Calculated properties

MgHfPtPd (F4̄3m, No. 216) by DFT-HSE06 -> theoretical bandgap energy 0.0 eV
Ti₂NiAu (P4mm, No. 99) by BEEF-vdW -> near-Fermi-level density of states (DOS, window half-width ≈ 0.2 eV) 0.721 states/eV per atom, mean magnitude of the group velocity on the Fermi surface 2.869 10⁵ m/s
Cd₃S₂Te (Imm2, No. 44) by r²SCAN+D3(BJ)-ATM+SOC -> theoretical bandgap energy 0.9 eV
Sr2InSbO6 (P21/c) by DFT-r2SCAN -> a-axis length 5.736 Å, cell parameter along the b axis 5.754 Å, lattice parameter c 9.926 Å, β angle of the conventional unit cell 125.2 deg
Ti3AuAl2 (P4/mmm) by EAM (force field) -> G_Hill 20.63 GPa, polycrystalline Young's modulus (Hill) 56.05 GPa, c11 125.2 GPa, c12 35.43 GPa, c13 52.79 GPa, c33 73.57 GPa
wakefieldite (YVO₄), tantalum incorporated on the vanadium sublattice (Ta_V), 1 out of 6 by DFT-r2SCAN -> a-axis length 7.153 Å, lattice parameter c 6.363 Å, average distance from the dopant site to its 4 nearest neighbors 1.841 Å, volumetric strain based on volume per atom 1.702 %
Ni₅Si (P6̄2m, No. 189) by SevenNet-0 (machine-learned potential) -> lowest q = 0 optical phonon frequency ν_opt (minus sign if imaginary) 124.8 1/cm
ordered Sc₀.₃₇₅In₀.₃₇₅Al₀.₂₅N (P3m1, No. 156), neutral indium vacancy (V_In), 32-site supercell by GW (G0W0@r²SCAN) -> theoretical maximum bandgap in the neighbourhood of the Fermi energy 1.189 eV, theoretical highest occupied to lowest unoccupied eigenvalue gap 1.189 eV